Q: What does r2SCAN+rVV10 give for orthorhombic Sn4BiSb (space group Pmmm)?
A: The mean Bader effective charge QB of Sn is 0.06 e, the mean Bader effective charge QB of Bi is -0.04 e and the mean Bader effective charge QB of Sb is -0.19 e.

Q: What does r2SCAN+rVV10 shifted to the HSE06 gap give for rock-salt TlI?
A: The α at 589 nm (direct transitions only) is 0.00 per μm and the theoretical maximum power conversion efficiency of a 0.5 μm thick solar cell from direct absorption is 8.6 %.